First-principles data

Within r2SCAN meta-GGA, a Heusler GaCu2Sc(110) slab (6.5 Å thick film) is found to have a mean distance to the nearest neighbour of 2.600 Å, a distance between the film's outermost nuclei of 4.610 Å and a shortest distance between two atoms of 2.557 Å. Within HSE06 hybrid DFT, triclinic Ni4Ca4OF23 (P1, no. 1) is found to have a calculated widest gap near the Fermi level of 3.133 eV, a calculated gap between filled and empty levels of 3.133 eV and a largest spin moment on one atom of 0.933 μB. Within r2SCAN meta-GGA, Bi substituting for Se in a sheet of MgPSe3 (1 in 24) is found to have a net spin moment of the cell of 1 μB and a largest spin moment on one atom of 0.270 μB. Within DFT-LDA, a neutral cadmium vacancy (site 1 of 2) in trigonal Zn4Cd2SeTe5 (P3m1, no. 156) (36-atom supercell) (remark: doubtful) is found to have a net spin moment of the cell of 0.246 μB and a largest spin moment on one atom of 0.050 μB. Y2Pt3PdGa4 (P-4m2) was studied in HSE06 hybrid DFT, where its density of states within about 0.4 eV of the Fermi level equals 0.453 states/eV per atom. The (100) surface of BaCu2P2 (P4/nmm) (6.3 Å film) was studied in r2SCAN meta-GGA, where its density of states within about 0.2 eV of the Fermi level equals 0.533 states/eV per atom. Phosphorus incorporated on the nitrogen sublattice (site 4 of 5) in rhombohedral Al2B5N5As2 (R3m, no. 160) (20% P-doped) was studied in GFN1-xTB (tight binding), where its density of states within about 0.4 eV of the Fermi level equals 0.112 states/eV per atom. Within r2SCAN meta-GGA, a neutral Ga-on-Rh antisite (5-fold site) in Y2Rh3GaGe4 (P-4m2) (30-atom cell) is found to have a mean outward shift of the defect site's first shell of neighbours of 0.025 Å and a largest shift of a host atom of 0.453 Å. Within DFT-LDA, the (001) surface of rutile TiO2 (P42/mnm) (4.4 Å film) is found to have an electron affinity of 4.10 eV. As measured, TiO2 (rutile, P42/mnm) has an electron affinity of 4 eV (single crystal, vacuum-reduced n-type, derived using Au work function 4.9 eV, Au Schottky barrier height). A slab cut parallel to the (001) plane of Al12Cr (about 8 Å thick, with zinc in place of the outermost aluminum) was studied in GGA-PBEsol, where its work function equals 4.24 eV. Cadmium incorporated on the zinc sublattice in tetragonal SnZnNa2Te4 (I-4, no. 82) (substitution level 1/4) was studied in DSH, where its calculated widest gap near the Fermi level equals 2.418 eV and its calculated gap between filled and empty levels equals 2.418 eV. Within GGA-PBEsol, the (010) surface of Cu2HgGeS3Te (Cm) (4.0 Å film) is found to have a calculated band gap of 1.29 eV. Zirconium incorporated on the titanium sublattice in trigonal TiHf3As4 (P3m1, no. 156) (substitution level 1/4) was studied in r2SCAN meta-GGA, where its density of states within about 0.4 eV of the Fermi level equals 0.356 states/eV per atom. A neutral nitrogen interstitial defect in rhombohedral Nb3TiC3 (R3m, no. 160) (relative to the pure elements, supercell of 28 atoms) was studied in DFT-LDA (remark: doubtful: it includes the strain energy of another functional's geometry), where its formation energy equals -3.64 eV. Within HSE06 hybrid DFT, a trigonal BiMgBaH(11-20) slab (P3m1, no. 156) (7.2 Å thick film) is found to have a calculated band gap of 1.91 eV. Within PET-OMat-S (machine-learned potential), orthorhombic BiCu4Ag2AsSe8 (Amm2, no. 38) is found to have a shear modulus (Hill average) of 13.79 GPa, a Young's modulus (Hill average) of 38.12 GPa, a highest zone-centre vibration of the computed cell of 197.3 cm⁻¹, an energy of mixing from AgCu2AsSe4 and AgCu2BiSe4 in the I-42m structure of 9.192 meV/atom, a Poisson's ratio (Hill average) of 0.382 and a longitudinal speed of sound in a polycrystal of 3.515 km/s. Zn3CoTe4O12 (P-1) was studied in N12, where its net magnetic moment equals 0.15 μB/atom. Within HSE06 hybrid DFT, chromium incorporated on the tungsten sublattice in cubic Zn6W (Fm-3m, no. 225) (substitution level 1/4) (remark: doubtful) is found to have a substitution energy of -0.08 eV. Within r2SCAN meta-GGA, Hf2TiC2 (C2/m) is found to have a lattice constant a of 10.29 Å, a lattice constant b of 4.619 Å, a lattice constant c of 6.375 Å, a density of 10.16 g/cm³, a mean distance to the nearest neighbour of 2.157 Å and a β of the conventional cell of 112.3 °. Within r2SCAN meta-GGA, the (010) surface of Sc3Ga2N5 (Immm) (8.9 Å film) is found to have a surface energy of 1.09 J/m2. Within r2SCAN+SOC, a tetragonal AuRu4Sc5(110) slab (P4/mmm, no. 123) (4.5 Å thick film) is found to have a work function of 3.38 eV. A neutral In vacancy (next to 2 Zn) in Sr2ZnIn2 (C2/m) (30-atom cell, from the pure elements) was studied in HSE06 hybrid DFT (remark: doubtful: it includes the strain energy of another functional's geometry), where its formation energy equals 1.26 eV. an orthorhombic HgCdSeTe(110) slab (Pmc21, no. 26) (7.7 Å thick film) was studied in r2SCAN meta-GGA, where its ionization energy equals 5.52 eV. Within r2SCAN meta-GGA, zirconium incorporated on the titanium sublattice in hexagonal Cu2Ti (P6/mmm, no. 191) (substitution level 1/9) is found to have a substitution energy of 0.08 eV.